crystal & space group & theory & band centre from the valence band top (filled shells, U 5f) [eV] & electrons per atom (filled shells, Se 4p) & band centre from the valence band top (filled shells, Se 4p) [eV] \\
\hline
CsRbUSe3 & C2/c & r2SCAN+rVV10 & -0.50 & 4.7 & -1.81 \\